CN6O [Pnma], P = 2 GPa | r2SCAN+D3(BJ) | median energy of the optical transitions: 6.723 eV
Pb3Mg3SSe5 [P3m1] | PET-OMat-S (machine-learned potential) | bulk modulus: 53 GPa
ZrSb [P2_13] | hybrid DFT (HSE06) | volume: 22.4 Å³/atom
Ti4Nb4Ta4CoCu3 [P-43m] | MACE-MPA-0 (machine-learned potential) | lowest optical phonon at the zone centre (negative if imaginary): 66.79 cm⁻¹
orthorhombic perovskite strontium molybdate(IV) [Imma], -0.75% [001] uniaxial strain | hybrid DFT (HSE06) | volume: 12.3 Å³/atom
Pb5HgS6 [C2/m], +1.6% biaxial strain in the (001) plane | DFT (r2SCAN) | volume: 26.2 Å³/atom
Hg2Cd2S2TeSe [Cm], chemically ordered, Cm | DFT-PBEsol | formation energy: -0.33 eV/atom
TaPdNi2 [P4/mmm] | PET-OMat-S (machine-learned potential) | bulk modulus: 199 GPa
nitrogen (N) [Immm], P = 3 GPa | LAK (remark: doubtful) | hole mass (harmonic mean over directions): 3.192 m_e
C6H10Cl4N4Sn [P-1] | rVV10 | lowest optical phonon at the zone centre (negative if imaginary): -62.85 cm⁻¹
ramsdellite titanium dioxide [Pnma], -1.5% [010] uniaxial strain | GFN1-xTB (tight binding) (remark: doubtful) | electron effective mass: 3.38 m_e [observed: unstrained TiO2 (anatase, I41/amd): electron mass 1 m_e (smallest effective mass, slightly oxygen-deficient)]
PbSiTeO6 [P-6c2] | DFT (r2SCAN) | hole mass (harmonic mean over directions): 0.697 m_e | shear modulus (Hill average): 55.19 GPa | Young's modulus (Hill average): 144.6 GPa | elastic constant C11: 277.3 GPa | elastic constant C12: 130.8 GPa
Ga5ScN6 [Pmm2] | PET-OMat-S (machine-learned potential) | shear modulus (Hill average): 82.05 GPa | Young's modulus (Hill average): 209.7 GPa | Poisson's ratio (Hill average): 0.278 | longitudinal speed of sound in a polycrystal: 7.027 km/s | transverse speed of sound in a polycrystal: 3.898 km/s | elastic Debye temperature: 560.9 K
In2AlSbAs2 [Imm2] | PET-OMat-S (machine-learned potential) | shear modulus (Hill average): 25.82 GPa | Young's modulus (Hill average): 65.79 GPa | Poisson's ratio (Hill average): 0.274 | Vickers hardness (empirical estimate): 3.899 GPa | longitudinal speed of sound in a polycrystal: 4.104 km/s | transverse speed of sound in a polycrystal: 2.290 km/s
Sr2CaB2Se6 [C2/m] | PET-OMat-S (machine-learned potential) | volume: 26.7 Å³/atom
Pb5S2SeTe2 [I4mm], +2.4% biaxial strain in (110), no Poisson relaxation | LAK (remark: doubtful) | hole mass (harmonic mean over directions): 0.420 m_e
NiPSiO [Pmc2_1] | PET-OMat-S (machine-learned potential) (remark: doubtful: it relaxed to a cell whose proportions differ from the given one's by over 8%; without LO-TO splitting) | highest zone-center phonon: 995 cm-1
Nb2WO8 [Cm] | PET-OMat-S (machine-learned potential) | shear modulus (Hill average): 50.22 GPa | Young's modulus (Hill average): 134.7 GPa | Poisson's ratio (Hill average): 0.341 | longitudinal speed of sound in a polycrystal: 6.366 km/s | transverse speed of sound in a polycrystal: 3.130 km/s | elastic Debye temperature: 427.6 K
TiNb3S4Se4 [P3m1] | r2SCAN+D3(BJ) (remark: doubtful: two programs disagree under rVV10) | magnetic moment: 0.21 μB/atom
Fe5Pt4Ni [Pmmm] | DFT-PBEsol | volume: 13.0 Å³/atom
MoPd [Pmma] | hybrid DFT (HSE06) | calculated band gap: 0.00 eV
CsNa2As [R-3m] | PET-OMat-S (machine-learned potential) | formation energy: -0.35 eV/atom
RbTaBr6 [R-3m] | DFT (r2SCAN) | calculated band gap: 1.97 eV
Co3AuAl4 [P3m1] | r2SCAN+rVV10 | elastic constant C13: 80.63 GPa | elastic constant C33: 250.5 GPa | elastic constant C44: 47.36 GPa | largest spin moment on one atom: 1.831 μB | Poisson's ratio (Hill average): 0.363 | longitudinal speed of sound in a polycrystal: 5.097 km/s